Relaxed structures from a DFT study of Zn on Hf's site near the interface of amorphous HfO2 on amorphous In3GaZn2O8

They can include metastable forms and reference structures, such as a clean host or a free molecule. Learned potentials proposed many of the starting structures, and made any amorphous part.

A periodic cell (Ga20Hf79In60O320Zn41, charge -2), relaxed in HSE06:
520
Lattice="11 11 0 -11 11 0 0 0 26.6804" pbc="T T T"
In 1.728 9.258 0.266
O 4.345 16.779 0.316
In 1.719 20.245 0.257
O 4.361 5.79 0.35
O -5.951 11.036 0.54
O 5.041 11.065 0.566
O -7.523 8.29 0.721
O 3.469 8.291 0.748
Ga 0.842 4.077 0.759
Ga 0.835 15.087 0.761
O -0.477 5.403 0.927
O -0.484 16.406 0.932
In -1.342 1.822 0.955
In -1.357 12.834 0.952
O 0.411 7.8 1.137
Zn -5.938 12.891 1.113
Zn 5.056 12.92 1.13
O 0.413 18.793 1.123
O -3.961 5.318 1.422
Zn -4.092 7.404 1.414
Zn 6.908 7.404 1.43
O -3.961 16.318 1.438
O -3.569 9.671 1.475
O 7.443 9.678 1.463
O -2.139 7.361 1.578
O -2.138 18.363 1.581
In -1.388 9.407 1.792
In -1.39 20.408 1.789
O 0.61 2.591 1.924
O 0.699 10.228 1.9
In -9.089 11.944 1.923
In 1.904 11.954 1.941
O 0.605 13.604 1.927
O 0.698 21.221 1.898
O 1.946 5.071 1.973
In -6.147 9.521 1.955
In 4.857 9.525 1.955
O 1.945 16.075 1.976
In 3.66 6.54 2.119
In 3.66 17.533 2.091
Zn 7.212 11.439 2.244
In -2.098 5.275 2.349
Zn -3.787 11.427 2.275
Ga 0.731 6.462 2.405
O -7.439 13.157 2.444
Zn -5.067 15.142 2.433
Zn 5.948 15.154 2.447
In -2.098 16.281 2.359
Ga 0.734 17.468 2.407
O -1.766 11.423 2.483
O 9.235 11.422 2.49
O 3.556 13.166 2.457
O -4.557 13.296 2.518
O 6.448 13.307 2.522
O -1.822 3.217 2.776
O -5.621 7.63 2.755
O 5.382 7.636 2.775
O -1.827 14.219 2.777
O -7.888 10.413 2.925
O 3.111 10.416 2.929
Zn 3.024 3.826 3.275
O 2.111 7.358 3.285
Zn 3.023 14.836 3.282
O 2.121 18.369 3.267
O 4.607 5.042 3.45
O 4.606 16.05 3.442
O -5.234 10.715 3.544
O 5.774 10.721 3.537
O -0.511 5.98 3.661
In 1.52 9.257 3.683
O -0.503 16.983 3.666
In 1.52 20.259 3.686
O -0.758 9.107 3.883
Zn -6.796 11.845 3.854
Zn 4.208 11.844 3.856
O -0.753 20.105 3.885
In 0.002 3.349 4.009
Zn -3.235 13.444 3.971
Zn 7.77 13.437 3.975
In 0.003 14.355 4.008
O -3.115 5.63 4.237
O -3.103 16.635 4.25
O 0.647 1.282 4.323
O 0.652 12.286 4.316
In -1.072 11.126 4.521
In 9.926 11.121 4.527
In -5.251 6.588 4.661
In 5.759 6.586 4.67
In -1.785 7.395 4.658
In -1.777 18.398 4.669
O 1.846 3.997 4.759
O 1.846 15 4.766
O -3.741 8.103 4.868
O 7.267 8.105 4.877
O -3.004 11.685 4.946
O 7.997 11.685 4.954
In -4.387 9.945 5.316
In 6.614 9.947 5.311
O -7.547 12.309 5.514
O 3.456 12.312 5.515
O -1.209 3.674 5.639
O -1.202 14.676 5.643
O 3.814 6.905 5.67
O -9.179 9.303 5.737
O 1.819 9.304 5.733
O -3.94 14.1 5.685
O 7.052 14.097 5.687
O 3.81 17.908 5.673
Ga -2.923 4.655 5.85
Ga -2.913 15.657 5.858
In 2.59 5.26 6.225
In 2.59 16.263 6.231
O -4.698 5.52 6.35
O -6.282 9.706 6.315
O 4.716 9.707 6.306
In -9.491 12.092 6.261
In 1.513 12.093 6.258
O -4.688 16.519 6.358
O -1.125 7.908 6.543
Ga -7.675 8.471 6.508
Ga 3.325 8.47 6.5
O -0.376 11.014 6.527
O 10.623 11.007 6.534
O -1.111 18.901 6.553
Ga -6.759 11.398 6.922
Ga 4.243 11.397 6.923
Zn -5.499 14.594 6.875
Zn 5.496 14.594 6.885
Zn 0.292 9.152 6.971
In -3.393 12.423 6.953
In 7.599 12.421 6.959
Zn 0.298 20.152 6.981
O -3.586 10.359 7.2
O 7.406 10.357 7.202
O -2.202 5.295 7.447
O -5.449 12.569 7.401
O 5.545 12.572 7.41
O 3.83 4.259 7.492
O 1.003 5.491 7.481
O 3.826 15.266 7.503
O -2.194 16.292 7.459
O 1.004 16.494 7.487
In -0.444 3.952 7.665
In -0.436 14.951 7.67
O 0.83 2.228 7.915
Ga -1.88 7.029 7.929
O -8.285 11.26 7.911
O 2.716 11.261 7.91
O 0.837 13.228 7.918
Ga -1.864 18.026 7.943
O -1.939 2.294 8.064
O -1.935 13.296 8.067
Zn -4.665 6.047 8.173
O 2.789 8.096 8.222
Zn -4.64 17.04 8.185
O 2.789 19.097 8.233
In -0.716 11.559 8.569
In 10.277 11.559 8.573
O -3.489 7.546 8.726
O 7.528 7.54 8.735
O -4.672 15.064 8.807
O 6.319 15.076 8.811
O 0.456 9.747 8.852
O 0.457 20.748 8.865
Zn 1.458 6.704 8.974
Zn 1.459 17.702 8.983
In 7.014 9.639 9.085
In -3.984 9.65 9.086
O -0.621 6.998 9.273
O -0.604 18.002 9.291
Zn -5.582 12.309 9.423
Zn 5.41 12.304 9.434
Zn -8.894 12.913 9.361
Zn 2.112 12.907 9.365
In 4.3 4.444 9.544
In -8.402 9.761 9.531
In 2.602 9.755 9.523
O -5.99 10.379 9.567
O 5.01 10.376 9.566
In 4.291 15.45 9.557
O -1.981 10.027 9.725
O 9.017 10.027 9.731
O -3.714 12.236 9.728
O 7.281 12.245 9.728
In -2.996 3.341 9.75
O -0.992 4.211 9.782
O -5.755 6.41 9.832
O 5.268 6.393 9.844
In -2.988 14.34 9.753
O -0.979 15.215 9.79
O -7.03 13.434 9.878
O 3.968 13.44 9.889
O 2.653 5.631 10.224
Ga -0.523 8.78 10.242
O 2.638 16.63 10.247
Ga -0.519 19.785 10.258
O -0.603 1.185 10.521
O -0.592 12.185 10.515
O 1.291 8.008 10.676
O -8.706 11.424 10.736
O 2.296 11.422 10.733
O 1.316 19.02 10.703
Ga -1.233 5.881 10.76
Ga -1.218 16.884 10.778
In -4.021 7.04 10.991
In 6.989 7.037 11.017
O 6.639 9.057 11.15
In 3.745 18.156 11.148
O 1.623 2.933 11.155
O -3.022 5.247 11.159
In 3.771 7.135 11.156
O -4.359 9.065 11.159
O 1.632 13.941 11.187
O -3.006 16.247 11.167
O -1.867 7.639 11.311
In -2.486 11.562 11.261
In 8.5 11.564 11.262
O -1.856 18.642 11.324
O -7.434 9.131 11.515
O 3.555 9.111 11.482
Ga -5.846 10.113 11.543
In -0.412 3.008 11.603
Ga 5.148 10.097 11.552
In -0.406 14.008 11.594
O -2.511 2.69 11.769
Zn -10.264 11.364 11.845
Zn 0.743 11.361 11.848
O -2.502 13.688 11.766
In -7.454 12.893 11.917
In 3.542 12.898 11.928
O 4.04 4.042 12.09
In 2.019 4.745 12.074
O -0.142 5.212 12.129
O -0.226 9.665 12.054
O 4.035 15.057 12.104
In 2.016 15.756 12.115
O -0.223 20.665 12.068
O -5.588 11.871 12.214
O 5.401 11.869 12.211
O -0.139 16.214 12.159
O -5.61 6.747 12.544
O 5.401 6.732 12.566
In 1.3 8.293 12.742
In 1.296 19.306 12.779
Zn -3.003 4.184 12.909
Zn -2.967 15.19 12.914
O -2.933 10.694 13.048
O 8.057 10.689 13.047
O 2.589 6.552 13.1
In -1.89 8.773 13.074
O -0.21 12.481 13.148
O 2.582 17.581 13.14
In -1.905 19.782 13.083
O -0.209 1.478 13.155
Ga 4.96 5.069 13.273
Ga 4.946 16.097 13.281
O -8.399 11.984 13.549
O 5.187 9.825 13.618
O 2.589 11.989 13.553
O -5.809 9.849 13.659
O -0.314 7.461 13.82
O -4.621 15.07 13.803
O 6.363 15.122 13.836
O -0.326 18.478 13.844
O 1.192 3.869 13.883
Zn -5.143 8.042 13.99
O 1.202 14.906 13.951
O -3.283 7.736 14.098
O 7.707 7.723 14.093
Zn 5.84 8.03 14.053
Hf -4.656 11.409 14.234
Hf 6.326 11.404 14.233
Hf -0.049 5.54 14.318
Zn -7.638 10.36 14.347
Zn 3.365 10.35 14.325
O -1.806 4.544 14.385
O -1.801 15.567 14.41
Hf -0.043 16.568 14.368
O 2.251 8.749 14.544
O 2.225 19.763 14.623
Hf 1.168 1.991 14.683
Zn -1.243 11.684 14.703
Zn 9.745 11.719 14.72
Hf 1.145 12.993 14.69
O 4.31 5.285 15.001
O 4.286 16.328 14.999
O -5.796 12.923 15.102
O 5.2 12.947 15.089
Hf 3.098 6.999 15.31
O -10.532 10.937 15.377
O 0.46 10.908 15.379
O -2.953 11.431 15.428
O 8.026 11.463 15.422
Hf 3.118 18.02 15.352
Zn -2.732 6.744 15.598
Zn -2.72 17.751 15.599
O -0.567 2.422 15.665
O 1.47 5.819 15.73
O -6.115 7.989 15.683
O 4.849 7.961 15.727
O -0.598 13.408 15.658
Hf -5.186 14.905 15.786
Hf 5.784 14.915 15.814
O 1.47 16.933 15.802
O 5.749 10.716 16.101
O -1.007 5.951 16.192
O -5.191 10.75 16.168
O 2.408 13.323 16.222
O -8.55 13.374 16.214
O -1.005 16.957 16.233
O -7.919 10.725 16.292
O 3.084 10.686 16.272
Hf -1.749 3.863 16.419
O -4.095 5.496 16.392
O -3.518 13.812 16.403
O 7.482 13.862 16.361
Hf -1.742 14.867 16.445
O -4.037 16.44 16.389
Hf -9.675 9.747 16.709
Hf 1.36 9.722 16.707
Hf -6.674 12.204 16.849
Hf 4.302 12.213 16.814
O 2.294 7.787 17.084
O 7.625 7.924 17.09
O -3.353 7.966 17.082
Hf -5.183 8.945 17.211
Hf 5.771 8.998 17.284
O -6.358 14.397 17.341
O 4.473 14.482 17.294
O 2.457 18.859 17.25
O -0.259 8.281 17.404
Hf -3.191 11.95 17.352
Hf 7.775 11.952 17.361
O -0.234 19.306 17.383
Hf 0.628 6.403 17.545
O 0.135 4.125 17.576
O 0.176 15.14 17.565
Hf 0.621 17.43 17.632
O -1.514 10.715 17.712
O 9.519 10.73 17.674
Hf 2.025 3.333 17.89
Hf 2.103 14.354 17.886
O 5.936 12.427 18.125
O -2.343 4.711 18.195
O -1.726 13.118 18.243
O -2.326 15.687 18.221
O -1.758 2.127 18.252
O -5.055 12.284 18.319
Hf -3.899 17.05 18.35
Hf -3.927 6.03 18.357
O -5.7 7.421 18.445
Hf -1.954 8.835 18.39
O 7.223 10.091 18.417
Hf -2.021 19.88 18.355
O 5.358 7.392 18.494
O -6.505 9.928 18.53
O -3.781 10.056 18.526
O -9.709 10.698 18.492
O 1.311 10.677 18.489
O 4.43 9.867 18.564
O 2.168 5.205 18.658
O -7.638 12.902 18.681
O 3.383 12.873 18.657
O 2.179 16.239 18.703
O 0.901 2.168 19.12
O 0.935 13.193 19.107
Hf -0.52 0.605 19.246
Hf -0.447 11.604 19.23
O 5.948 15.78 19.23
O -4.972 15.783 19.311
Hf -0.932 3.726 19.421
Hf -7.381 8.186 19.404
Hf 5.269 13.929 19.445
Hf -0.893 14.707 19.424
O -0.268 5.961 19.482
O -2.666 7.22 19.524
Hf -5.748 14 19.451
O -0.297 16.896 19.509
O -2.635 18.213 19.514
Hf 3.818 8.18 19.631
O 1.514 18.765 19.765
O 1.665 7.803 19.865
O -0.934 9.495 20.029
Hf -5.1 10.72 20.037
O -0.971 20.525 19.996
Hf -8.505 11.706 20.098
Hf 2.602 11.688 20.116
Zn 5.873 10.627 20.194
O -4.16 13.413 20.513
O 6.89 13.552 20.496
Hf 1.576 5.827 20.606
O 3.671 6.378 20.624
Hf 1.549 16.82 20.625
O -1.161 2.006 20.707
O -2.252 4.568 20.72
O -6.489 12.041 20.733
O 4.568 12.103 20.74
O -1.12 12.97 20.702
O -2.252 15.5 20.744
O 3.639 17.604 20.666
O -8.284 9.751 20.76
O -5.931 9.051 20.906
O 2.786 9.798 20.887
O 0.502 4.038 21.022
O -10.363 11.233 21.014
O 0.689 11.228 21.003
O 0.524 15.023 21.039
Hf -1.655 6.396 21.124
O 5.054 8.815 21.08
O 4.326 14.724 21.143
Hf -1.689 17.356 21.141
Hf 0.769 9.121 21.226
O -6.632 14.667 21.193
Hf 0.697 20.114 21.196
O -3.675 10.637 21.394
O 7.332 10.622 21.401
O -8.691 12.959 21.726
O 2.349 12.956 21.729
O 0.141 7.019 21.89
O 0.116 17.999 21.886
Hf -3.46 3.529 22
Hf -3.515 14.497 21.983
Hf 0.323 2.199 22.078
O -2.917 7.634 22.121
Hf 0.376 13.174 22.059
O -2.936 18.605 22.125
Hf 4.414 16.496 22.209
Hf 4.396 5.489 22.274
O -4.564 5.247 22.375
O -4.576 16.226 22.406
O 2.263 5.65 22.543
O 2.278 16.655 22.53
Hf -7.094 9.147 22.6
Hf 8.188 9.548 22.647
Hf 4.217 13.162 22.627
Hf 3.915 9.195 22.693
Hf -2.765 9.546 22.678
Hf -6.837 13.147 22.665
O -0.753 9.435 22.819
O 1.969 19.577 22.83
O -0.759 20.434 22.79
O 1.978 8.588 22.894
O -2.123 5.368 23.084
O -6.774 11.037 23.131
O -2.127 16.371 23.093
O 4.24 11.094 23.179
O -2.048 2.628 23.29
O -6.188 7.395 23.285
O -4.801 13.369 23.273
O 6.246 13.403 23.27
O -2.126 13.635 23.286
O 4.725 7.355 23.365
O 4.073 15.075 23.629
O 0.599 0.704 23.72
O 4.025 4.038 23.669
O 0.634 11.69 23.734
O 0.459 3.282 23.831
Hf -3.709 6.6 23.799
Hf 1.368 6.87 23.823
O 0.425 14.258 23.818
Hf -3.716 17.596 23.81
Hf 1.358 17.875 23.809
O -3.696 8.663 24.276
O 7.239 8.652 24.276
O -2.369 10.934 24.267
O 8.621 10.912 24.271
Hf -1.276 15.221 24.548
Hf -1.26 4.231 24.557
O -7.789 12.811 24.573
O 3.233 12.889 24.594
Hf -0.466 10.272 24.697
Hf -3.459 12.72 24.68
Hf 7.571 12.715 24.672
Hf -0.478 21.258 24.669
O -0.052 5.931 24.92
O -7.255 9.21 24.858
O 3.771 9.257 24.92
O -0.053 16.919 24.913
O -5.215 5.821 25.003
O 5.774 5.809 25.022
O -4.853 11.203 24.952
O 6.158 11.233 24.979
O 2.82 17.316 25.041
O 2.802 6.309 25.094
O 0.596 19.514 25.242
Hf 1.181 1.911 25.256
O 0.592 8.526 25.267
Hf -6.861 11.119 25.273
Hf 4.15 11.185 25.301
Hf 1.186 12.927 25.263
O -2.94 3.522 25.489
O -2.563 6.272 25.489
O -2.944 14.512 25.511
O -2.571 17.263 25.497
Hf 3.856 4.359 25.63
Hf -6.498 7.395 25.577
Hf 4.499 7.404 25.596
Hf 3.853 15.336 25.587
Hf -3.689 9.904 26.077
Hf 7.313 9.894 26.061
O -0.136 0.58 26.19
O -0.388 3.135 26.217
O -1.688 9.17 26.231
O -0.144 11.6 26.201
O -0.394 14.142 26.218
O -1.688 20.153 26.214
O 2.183 3.506 26.304
Zn -4.233 4.692 26.301
O 2.164 14.54 26.29
Zn -4.224 15.699 26.314
Hf -0.954 7.13 26.367
O -5.724 14.206 26.426
O 5.274 14.207 26.416
Hf -0.955 18.121 26.361
O -8.61 11.293 26.52
O 2.381 11.327 26.525
O -4.956 8.324 26.559
O 6.037 8.328 26.589
O -3.047 11.973 26.648
O 7.972 11.98 26.648
